Simulation summary

With DFT (r2SCAN), we obtain for the neutral hydrogen vacancy (site 4 of 4) in ZnN2H4Te (space group P21) (32-atom cell, from the pure elements) a defect formation energy of 1.70 eV.